Simulation summary

* Ag3C3N3TeS2 (space group Cm, no. 8): DFT-LDA hole eff. mass (directional harmonic avg.) 0.532 m0, alloy formation enthalpy from the R3m parent compounds AgCNS and AgCNTe 2.810 meV per atom
* Hf3S5Se (space group Cm): r2SCAN meta-GGA hole eff. mass (directional harmonic avg.) 0.474 m0
* In2P2S2TeSe5 (space group P1, no. 1): GGA-PBEsol hole eff. mass (directional harmonic avg.) 0.685 m0, arithmetic mean of the Voigt and Reuss shear moduli 10.86 GPa, VRH-averaged elastic modulus E 27.58 GPa, maximum zone-centre phonon frequency ω_max of the modelled cell 519.2 cm-1, alloy formation enthalpy from the P1 parent compounds InPSSe3 and InPSTe3 5.879 meV per atom, Hill-averaged Poisson ratio 0.270
* K2Li2MgZnTe4 (space group Cm): r2SCAN meta-GGA hole eff. mass (directional harmonic avg.) 0.597 m0, maximum zone-centre phonon frequency ω_max of the modelled cell 351.6 cm-1, alloy formation enthalpy from the P3m1 parent compounds KLiZnTe2 and KLiMgTe2 2.472 meV per atom
* cesium rubidium iridium telluride (CsRb2Ir3Te6) (space group Cm, no. 8): optB88-vdW hole eff. mass (directional harmonic avg.) 1.162 m0
* cesium calcium thorium selenide (Cs2CaThSe4) (space group P2/m, no. 10): GGA-PBEsol hole eff. mass (directional harmonic avg.) 0.840 m0, arithmetic mean of the Voigt and Reuss shear moduli 19.02 GPa, VRH-averaged elastic modulus E 48.10 GPa, maximum zone-centre phonon frequency ω_max of the modelled cell 198.2 cm-1, Hill-averaged Poisson ratio 0.264, polycrystalline longitudinal sound velocity 3.339 km s⁻¹
* LiZrNO (space group P-6m2): rMS-RPBEl hole eff. mass (directional harmonic avg.) 1.281 m0
* scandium gallium oxide (ScGaO3) (space group Pcca, no. 54): r2SCAN+D3(BJ)-ATM hole eff. mass (directional harmonic avg.) 0.865 m0
* cesium sodium magnesium antimonide (CsNaMg2Sb2) (space group P-3m1, no. 164): GGA-PBEsol hole eff. mass (directional harmonic avg.) 0.631 m0, arithmetic mean of the Voigt and Reuss shear moduli 15.81 GPa, VRH-averaged elastic modulus E 38.97 GPa, c11 57.43 GPa, c12 18.43 GPa
* CuIrSnS4 (space group Imma): GGA-PBEsol hole eff. mass (directional harmonic avg.) 0.619 m0, arithmetic mean of the Voigt and Reuss shear moduli 48.06 GPa, VRH-averaged elastic modulus E 124.0 GPa, Hill-averaged Poisson ratio 0.290, polycrystalline longitudinal sound velocity 5.004 km s⁻¹
* Ga2MgSeS2Te (space group P1, no. 1): rMS-RPBEl (remark: doubtful) hole eff. mass (directional harmonic avg.) 0.499 m0
* Al3B3P4As2 (space group P3m1): r2SCAN-L hole eff. mass (directional harmonic avg.) 0.382 m0